Within transition-state theory on r2SCAN-D4//PBE0-D3(BJ), the gas-phase reaction SiMe3(OtBu) → SiMe3(OH) + Me2C=CH2 (remark: not checked against measurements) is found to have a log10 of the high-pressure rate constant in s⁻¹ (200 °C) of -10.0, a log10 of the high-pressure rate constant in s⁻¹ (300 °C) of -5.8 and a log10 of the high-pressure rate constant in s⁻¹ (400 °C) of -2.8.
Within PBE0-D3(BJ)//ωB97X-D3(BJ), the gas-phase reaction e + BH2(PH3) → BH(PH3) + H⁺ + 2e (remark: not checked against measurements) is found to have a thermochemical threshold energy at 0 K of 17.69 eV.
Within RPBE//r2SCAN+rVV10, F-covered Al(100) at a coverage of 9.4 F atoms/nm², starting from the clean surface (1.27 nm² slab cell) (remark: a rebuilt layer, which a real surface needn't reach; r2SCAN+rVV10 missed its lab check on level shifts) is found to have a work function of 5.42 eV and a change in work function from the unmodified surface of 1.19 eV.
titanium solute at the Σ7 CSL symmetric tilt boundary (321)[-111] in fcc iridium (one solute per 0.83 nm² of boundary area) was studied in DFT-r2SCAN (remark: only its sign was checked against measurements), where its Rice-Wang change in the work of separation per solute atom (negative if embrittling) (solute at its most stable site on either fracture surface) equals -0.34 eV and its change in the work of separation per area (solute at its most stable site on either fracture surface) equals -0.07 J/m².
Re on Au(111) in pseudomorphic registry (3 monolayers) was studied in r2SCAN+rVV10, where its work function equals 4.82 eV, its shortest distance from the first layer to substrate Au equals 2.81 Å, its Bader charge per atom of the first layer equals 0.16 e, its magnitude of the top layer's Hirshfeld spin moment per atom equals 0.00 μB and its top layer's d-band centre relative to the Fermi level equals -0.43 eV.
A Ga atom (bonded to 5 O; 3.80 Å from the defect) at interstitial H (charge -1; as H on metal; nearest metals Ga at 1.7 Å, Zn at 1.7 Å, In at 3.0 Å, Ga at 3.0 Å and In at 3.2 Å) in non-crystalline In–Ga–Zn oxide with [In]:[Ga]:[Zn] = 2:2:1 was studied in DFT-r2SCAN (remark: such values missed their lab check; a learned potential made the glass; usually not the lowest form at this charge; includes a lasting rearrangement of the glass), where its quadrupole coupling C_Q of ⁷¹Ga equals -10.4 MHz and its field-gradient asymmetry η equals 0.67.
C on Si's site next to interstitial Cu in α-quartz SiO2 [P3221] (in its lowest form at each charge) was studied in DFT-HSE06 (remark: not checked against measurements), where its change in formation energy at a hydrostatic volume change of -1.5% (charge +1, Fermi level at the valence band top) equals -88 meV, its change in formation energy at a hydrostatic volume change of +1.5% (charge +1, Fermi level at the valence band top) equals 96 meV, its change in formation energy at -2% biaxial strain in the (001) plane (charge +1, Fermi level at the valence band top) equals -176 meV, its change in formation energy at -1% strain under uniaxial stress along [100] in the most favourable orientation (charge +1, Fermi level at the valence band top) equals -63 meV and its change in formation energy at +1% strain under uniaxial stress along [100] in the most favourable orientation (charge +1, Fermi level at the valence band top) equals 30 meV.
Within HSE06 (partly with r2SCAN force constants) + T-matrix and Boltzmann transport, Bi on the Al site in 2H-aluminum nitride (neutral, 1e20 defects/cm³, 300 K, relaxation-time approximation) (remark: the same calculation in r2SCAN missed its lab check) is found to have a phonon frequency (below which 50% of the heat is carried) of 7.1 THz and a phonon mean free path (below which 50% of the heat is carried) of 44 nm.
The reaction Al-O + HCl → Al-Cl + H-O of one molecule with one Al-O bond in a-Al2O3 (single 1.88 Å bond picked for low TS energy, attacked Al 5-fold coordinated by O, leaving O 3-fold coordinated by Al with its other bonds at 94° and 131° to this one) was studied in r2SCAN+rVV10 (remark: a learned potential made the glass; other bonds change too; the molecule falls apart with no barrier; the attacked bond doesn't fully break), where its zero-point correction to the reaction energy (from the free gas and the empty glass) equals 0.15 eV.
The point defect Ta_{Al} in monoclinic Al7BN8 [Cm, #8] (atomically ordered alloy, substitution at the 4b Wyckoff site, 4 neighbouring N atoms, average site–N distance 1.90 Å) was studied in DFT-HSE06, where its emission width at 300 K (hole capture at charge +1) equals 0.76 eV.
Within ωB97X-D3(BJ), gaseous SiCl4(PMe3)⁻ (doublet, anion of: tetrachloro(trimethylphosphine)silicon) is found to have a largest Cl-Si-P angle of 177 degrees.
Within DFT-r2SCAN, the (211) surface of NaCl [Fm-3m] (16.0 Å slab, relaxed in the 1×1 cell, cut between atomic planes 1.14 Å apart, with Na and Cl outermost on both sides, for the Na atom 0.85 Å below the outermost atom) is found to have an outward displacement from the bulk site of -0.08 Å, a lateral displacement from the bulk site of 0.13 Å, a Bader charge of 0.88 e and a shortest Na-Cl distance of 2.604 Å.